Simulation summary

Crystal & Symmetry & System & Method & Remark & Result \\
\hline
gas-phase ion-pair formation e⁻ + Sn(NMe2) → Sn⁻ + NMe2⁺ (rearranged) + e⁻ & - & - & ωB97M-V//ωB97X-D3(BJ) & not checked against measurements & reaction threshold energy from thermochemistry at 0 K 7.11 eV \\
otherwise H-covered Si(001)-2×1, with its top three layers of Ge & - & reaction B2H6(g) → BH3* + BH3(g) (dissociative adsorption) at the two atoms of one dimer (bare Ge and bare Ge), 2.36 nm² cell & RPBE//r2SCAN+rVV10 & not checked against measurements & ΔE_ads before reaction (negative if bound) 0.21 eV; energy of the separated products relative to the separated reactants 1.21 eV; energy change from the separated reactants to the separated products, at the energetically preferred site found 1.07 eV \\
the gas-phase ligand exchange MoO2(acac)2 + Al(CH3)2Cl → MoO2(acac)Cl + Al(acac)(CH3)2 & - & acac: acetylacetonate & r2SCAN-D4//ωB97X-D3(BJ) & not checked against measurements & 298 K reaction enthalpy -80.9 kJ/mol \\
pristine W(100) & - & one impact of a neutral 25 eV He atom, incident along the normal, on a line that passes 1.86 Å from W at the top and 1.99 Å from W at the top, slab at 0 K, at the moment of the greatest force on the projectile & r2SCAN molecular dynamics & one trajectory, not a mean & F_net on the projectile 83.2 eV/Å; distance between the projectile and the nearest W atom 1.04 Å; height of the topmost host atom minus that of the projectile 3.91 Å; projectile kinetic energy 0.72 eV \\
Au (gold) & Fm-3m, No. 225 & bound vacancy–boron pair, B next to 5 Au & DFT-r2SCAN & - & smallest ħω of the three localized B modes in a rigid host lattice 45 meV; ħω_2 of B in the frozen host (ω1 ≤ ω2 ≤ ω3) 67 meV; highest vibrational mode energy ħω of B (host atoms fixed) 67 meV \\
(010) 180° domain wall in orthorhombic Pca21 Zr0.875Ce0.125O2 & - & with the tetragonal pattern kept and the polar layers in register, one random arrangement of 216 sites & r2SCAN+rVV10 & not checked against measurements; the walls aren't all flat & domain wall formation energy (DWE) 183 mJ/m² \\
interstitial H in amorphous Ga-Sn-O with an Ga/Sn atomic ratio of 1/1 & - & Fermi level at the conduction band minimum, against ½H2 & HSE06 (relaxed in HSE06) & a learned potential made the glass; not checked against measurements & σ(E_f) over sites, q = +1 0.18 eV; SD over sites of the formation energy E_f in the -1 charge state (non-hydride configurations excluded at -1) 0.35 eV \\
ScAl & Pm-3m, No. 221 & In diffusing by the vacancy mechanism, on Al's site, paired with a vacancy of Al & RPBE on r2SCAN geometries & not checked against measurements; an upper bound; activation energies built on it missed their lab check & migration barrier in all three dimensions 2.38 eV; highest saddle-point energy for solute jumps, relative to the most stable solute–vacancy pair 2.22 eV \\
amorphous oxide of In and Ga in the atomic ratio 1:2 & - & Ga atom (bonded to 4 O; 3.60 Å from the defect) at an O vacancy holding one H (charge +1; as H on metal; the missing O was bonded to 1 In and 2 Ga; nearest metals Ga at 1.7 Å, In at 2.0 Å, Ga at 2.6 Å, Ga at 3.3 Å and In at 3.4 Å) & HSE06 on r2SCAN geometries & such values missed their lab check; a learned potential made the glass & C_Q (e²qQ/h) of ⁷¹Ga -11.5 MHz \\
amorphous oxide of In and Zn in the atomic ratio 1:2 & - & In atom (bonded to 6 O at 2.11 to 2.63 Å), defect-free, quenched sample 3 & r2SCAN with semicore states & such values missed their lab check, which had only other elements; a learned potential made the glass & ¹¹⁵In C_Q 225 MHz \\
RhCl3 + HBr → RhBrCl2 + HCl protolysis transition state in the gas phase & - & singlet path & ωB97X-D3(BJ) & - & H-Cl distance (forming bond) 1.39 Å; Mayer bond order between the bond-forming H and Cl atoms 0.70 \\
electron-impact ion-pair formation from gas-phase Mn(SiH3)(CO)4 yielding Mn(CO)4⁺ and SiH3⁻ & - & - & r2SCAN-D4//ωB97X-D3(BJ) & not checked against measurements; a ground state's spin is unsure & reaction threshold energy from thermochemistry at 0 K 9.08 eV \\
amorphous SiO2 surface carrying 4.1 × 10¹⁴ OH/cm² & - & band of the rock of CH3 bonded to Si (the 2nd highest in wavenumber of 3 such; one mode per cell) at the reacting site after the step O-H* + O-SiMe2(NMe2)* → (O)2SiMe2* + HNMe2 (earlier: SiMe2(NMe2)2 binds at O-H and loses NMe2 as HNMe2), 1.5 nm² cell & r2SCAN+rVV10 & one small patch, and a learned potential made the glass; the product may have lower forms & fraction of the band's vibrational character from the assigned motion 68 % \\
the gas-phase ligand exchange CoCl2 + AlH(CH3)2 → CoHCl + Al(CH3)2Cl & - & - & PBE0-D3(BJ)//ωB97X-D3(BJ) & not checked against measurements & 298 K reaction enthalpy -18.8 kJ/mol \\
reaction Ni(EtCp)2* + H* → Ni(EtCp)* + EtCpH* on Al-terminated NiAl(100) & - & EtCpH: 1-ethylcyclopentadiene & RPBE//rev-vdW-DF2 & the path may rise further; only an estimate, as no saddle converged & activation barrier with respect to the separately adsorbed reactants 1.15 eV \\
SiF3CH3(ads) → SiF2CH3(ads) + F(ads) on the Pt(111) surface & - & - & harmonic transition-state theory on rev-vdW-DF2 & this method missed its lab check on barriers & 200 °C forward rate constant, log10(k/s⁻¹) -0.9; 300 °C forward rate constant, log10(k/s⁻¹) 1.4; 400 °C forward rate constant, log10(k/s⁻¹) 3.0; common logarithm of the rate constant of the back reaction in s⁻¹ per site, at 300 °C and unit coverages 11.5; log10 of the fraction of gas-phase collisions with the surface that lead to reaction at 300 °C -11.7 \\
gaseous Sn(CF3) & - & name: (trifluoromethyl)tin & G0W0@ωB97X-D3(BJ)//ωB97X-D3(BJ) & not checked against measurements & ionization energy of occupied level 7, counted from the highest, degenerate levels grouped 15.2 eV; ionization energy of occupied level 8, counted from the highest, degenerate levels grouped 16.2 eV; ionization energy of occupied level 9, counted from the highest, degenerate levels grouped 18.9 eV; ionization energy of occupied level 10, counted from the highest, degenerate levels grouped 19.3 eV; ionization energy of occupied level 11, counted from the highest, degenerate levels grouped 19.3 eV; ionization energy of occupied level 12, counted from the highest, degenerate levels grouped 22.7 eV \\
monoclinic HfO2(001) slab confined between the (001) faces of two TaN electrodes & - & N atom (bonded to 1 Hf at 2.15 Å and 4 Ta at 2.26 to 2.32 Å; 2.7 Å from the defect's centre; 1.0 Å outside the electrode's outer plane) at interstitial H (1.8 Å into the monoclinic HfO2(001) from the electrode's outer plane) in a stack & PBEsol ΔSCF on r2SCAN geometries & atoms' shifts narrowly missed their lab check; one small model of the interface; the stack has a lower, rebuilt form & N 1s BE (vs. EF, calibrated to one measured line) 397.75 eV; N 1s binding energy shift with respect to the average peak position within the electrode without the defect -0.26 eV; initial-state contribution to the N 1s core-level shift relative to the mean line position inside the electrode without the defect -0.26 eV; N 1s BE shift due to core-hole screening, relative to the mean line inside the electrode with the defect absent 0.00 eV \\
aqueous oxidation of the Si-H bond of Si(CH3)3-H (a cluster model of hydrogen-rich SiC or SiCO) by peracetic acid & - & 3 further explicit waters, etchant at 1 mol/L, one-step oxidation & LC-ωPBE-D3(BJ)/SMD//B3LYP-D4 & this method missed its lab check; the change with temperature is unreliable; B3LYP-D4 and ωB97M-V disagree, so the saddle may be misplaced & log10 of the reaction rate per bond in 1/s from the Eyring equation at 80 °C with 1 M etchant -10.1 \\
CoCp(CO)2 adsorbed on bare TiN(100) & - & coverage 0.86 per nm², intact & r2SCAN+rVV10 & partly dissociated, with a bond stretched by over 18% & shortest bond from adsorbate C to surface Ti 2.63 Å; largest change in d(Co–C) from the free to the adsorbed molecule 2.366 Å; largest change in d(C–H) from the free to the adsorbed molecule 0.042 Å; largest change in C–C bond distance upon adsorption -0.035 Å \\
am-Ga2O3 & - & O atom (bonded to 4 Ga; to 3 Ga without the defect; 3.01 Å from the defect) at interstitial H (charge +1; as a hydroxyl; nearest metals Ga at 2.4 Å, Ga at 2.5 Å, Ga at 2.8 Å, Ga at 3.0 Å and Ga at 3.1 Å) & DFT-r2SCAN & not checked against measurements; a learned potential made the glass; includes a lasting rearrangement of the glass; without the cell's charged background, about 0.2 eV higher per unit of positive charge; with the core hole its sign may differ & O 1s binding energy shift without final-state effects, relative to the O average in the defect-free film 0.37 eV; initial-state chemical shift of the O 1s XPS binding energy from the same atom's defect-free value 0.28 eV \\
amorphous oxide of In and Ga in the atomic ratio 2:1 & - & Ga atom (neighbours O at 1.84, 1.89, 1.99, 2.02, 2.11 and 2.24 Å; nearest metal Ga at 2.90 Å; 2.59 Å from the defect) at interstitial H (charge +1; as a hydroxyl; nearest metals Ga at 2.6 Å, In at 2.7 Å, In at 2.8 Å, In at 2.8 Å and Ga at 3.1 Å) & LAK ΔSCF on r2SCAN geometries & not checked against measurements; a learned potential made the glass; without the cell's charged background, about 0.2 eV higher per unit of positive charge & Ga 2p BE shift vs. mean Ga BE of the defect-free film 0.20 eV \\
alpha-aluminum oxide & - & Ag_Al, charge +1, spin 1/2, about C1 symmetry, nucleus: O with 4 Al at 1.84 to 2.01 Å, 4.22 Å from the atom with the most spin & DFT-HSE06 & - & ¹⁷O A_iso -5.82 MHz; uniaxial hyperfine constant b of the oxygen-17 nucleus (A∥ = a + 2b) -3.18 MHz; eQV_zz/h at the ¹⁷O nucleus 2.17 MHz; electric field gradient asymmetry parameter 0.76; integrated spin magnetization in the atom's Voronoi volume 0.017 electrons; site-projected net spin of s character (PAW sphere) 0.001 electrons \\
amorphous oxide of In and Zn in the atomic ratio 2:1 & - & In atom (bonded to 5 O and 1 H; to 5 O without the defect; 2.04 Å from the defect) at interstitial H (charge -1; as H on metal; nearest metals Zn at 1.7 Å, In at 2.0 Å, Zn at 2.5 Å, In at 3.1 Å and In at 3.3 Å) & DFT-r2SCAN & such values missed their lab check, which had only other elements; a learned potential made the glass; usually not the lowest form at this charge; includes a lasting rearrangement of the glass & ¹¹⁵In C_Q 145 MHz; quadrupolar asymmetry parameter ηQ 0.70 \\